| crystal | space group | system | experimental value | theory | remark | result |
|---|---|---|---|---|---|---|
| In primary knock-on atom in GaP strained by −2% | - | - | - | VASP (LDA) | - | displacement threshold 14.1 eV; energy of the Frenkel pair 5.90 eV; barrier against return 0.485 eV; pair's relaxation volume -7.04 Å³ |
| dimerized HS–Si(O)–Si–F surface strained by +2% | - | - | - | r2SCAN ΔSCF with a full core hole | - | Si 2p shift of the right atom 1.04 eV |
| Cs3Mg2F7 | I4/mmm | - | - | DFT (r2SCAN) | - | density 4.77 g/cm³; energy above competing phases 31 meV/atom; cohesive energy 4.35 eV/atom |
| KScTe<sub>2</sub> | R-3m, rhombohedral | - | - | r2SCAN+rVV10 | - | density 4.41 g/cm³; energy above competing phases -85 meV/atom; cohesive energy 4.02 eV/atom |
| In<sub>2</sub>ZrI<sub>6</sub> | P2<sub>1</sub>/c, monoclinic | - | - | r2SCAN+rVV10 | - | density 5.12 g/cm³; energy above competing phases -22 meV/atom; cohesive energy 3.06 eV/atom |
| TiGeSi<sub>2</sub>O<sub>8</sub> | P-4m2, tetragonal | (0 0 1) facet, against: Si | - | band alignment (HSE06, as a correction to r2SCAN+rVV10) | - | barrier for electrons from silicon by HSE06 0.45 eV; barrier for holes from silicon by HSE06 3.93 eV; limiting barrier from silicon by HSE06 0.45 eV |
| KLuSnO4 | Pmmn | - | - | r2SCAN+rVV10 | - | volume 17 Å³ per atom |
| Cu: the Cu(111) surface with 1 Cl, 2 O and 1 H added, structure b113ee | - | - | - | DFT (r2SCAN) | - | energy from the start -0.97 eV |
| Br–Si(μ-O)Si–CN surface dimer (strain ε = +0.5%) | - | - | - | Quantum ESPRESSO (PBE, equivalent core) | - | N 1s shift -1.50 eV; Si 2p shift of the left atom 1.48 eV; Si 2p shift of the right atom 1.54 eV |
| Cs5GdO4 | Pmmn | - | - | DFT (r2SCAN) | the magnetic order is undecided | largest atomic moment 6.81 μB; magnetisation 0.28 T; lead of parallel spins over the best other order 0.0 meV per magnetic atom |
| AcMg2PdSi | I4/mmm | (001) surface | - | DFT (r2SCAN) | - | surface energy 0.5 J/m² |
| CsBa<sub>3</sub>(N<sub>3</sub>)Te<sub>3</sub> | P2/m, monoclinic | - | - | hybrid DFT (HSE06) | - | computed band gap 2.5 eV |
| MoS2 with 15% WS2, doped with 10^19.7 cm⁻³ Zr, grown at 650 °C with anion share 0.7 | - | - | - | VASP (PBEsol with hybrid band edges) | - | log10 of the holes per cm³ 15.62; log10 of the compensating charge per cm³ 19.25; log10 of the solubility per cm³ 15.05; supersaturation 1.30 eV |
| AuAs4 | P21/c | - | - | DFT (r2SCAN) | - | volume 23 Å³ per atom |
| gallium nitride | - | - | band gap 3.39 eV (wurtzite, 298 K) | hybrid DFT (HSE06) | - | computed band gap 3.2 eV |
| TlAl<sub>3</sub>P<sub>2</sub>S<sub>2</sub> | I-4m2, tetragonal | - | - | hybrid DFT (HSE06) | - | computed least direct gap 2.57 eV |
| β-lithium nitride | P6<sub>3</sub>/mmc, hexagonal | - | Li3N (P6/mmm): density 1.27 g/cm³ | r2SCAN+rVV10 | - | density 1.73 g/cm³; energy above competing phases -246 meV/atom; cohesive energy 2.88 eV/atom |
| NiBi<sub>2</sub> | P-3m1, trigonal | - | - | DFT (r2SCAN) | - | volume 25 Å³ per atom |
| 2H-AuAlO<sub>2</sub> | - | - | - | DFT (r2SCAN) | - | density 9.55 g/cm³; energy above competing phases 14 meV/atom; cohesive energy 5.26 eV/atom |
| zirconium monobromide | R-3m, rhombohedral | - | - | r2SCAN+rVV10 | - | barrier to sliding 1.00 meV/Å² |
| BaAl<sub>2</sub>ThN<sub>4</sub> | P2<sub>1</sub>, monoclinic | - | - | r2SCAN+rVV10 | - | energy of formation -1.5 eV per atom |
| Hf<sub>8</sub>Ni<sub>9</sub>Sn<sub>8</sub> | F-43m, cubic | - | - | DFT (r2SCAN) | - | net moment 0.0 μB per atom |
| HfO2: the (−111) surface of monoclinic HfO2 with 1 N and 3 H added, and 2 O removed, structure 37db09 | - | - | - | DFT (r2SCAN) | - | energy from the start -1.90 eV |
| Ba<sub>2</sub>Ca(O<sub>2</sub>)<sub>3</sub> | C2/m, monoclinic | - | - | hybrid DFT (HSE06) | - | computed band gap 4.0 eV |
| Mg<sub>2</sub>Zr<sub>5</sub>C<sub>4</sub>N<sub>2</sub> | R-3m, rhombohedral | - | - | DFT (r2SCAN) | - | volume 14 Å³ per atom |
| ThZnAsN | P63mc | - | - | HSE06+D3 | - | computed band gap 1.6 eV |
| Cd-doped GaP (3×10¹⁶ cm⁻³) under +0.6% strain | - | - | - | effective-mass theory with HSE06 parameters and dopant level, in ionisation statistics | - | freeze-out temperature 164 K |
| FeSi-type OsSi | P213 | (110) surface | - | DFT (r2SCAN) | - | surface energy 2.4 J/m² |
| Zn<sub>2</sub>GeSe<sub>4</sub> | I-42m, tetragonal | - | - | hybrid DFT (HSE06) | - | computed least direct gap 2.55 eV |
| AgAuS<sub>2</sub> | C2/m, monoclinic | - | - | DFT (r2SCAN) | - | energy of formation -0.1 eV per atom |
| fourfold vacancy beside Ti and La in Y2O3 at Δμ(O) = −4 eV | - | - | - | Our DFT code (r2SCAN, Freysoldt) | - | depth of the first electron 2.16 eV; relaxation energy of the first electron 1.02 eV; correlation energy U 0.612 eV; binding energy 0.614 eV |
| ZrSiS4 | P-1 | - | - | r2SCAN+rVV10 | - | density 3.06 g/cm³; energy above competing phases 20 meV/atom; cohesive energy 5.11 eV/atom |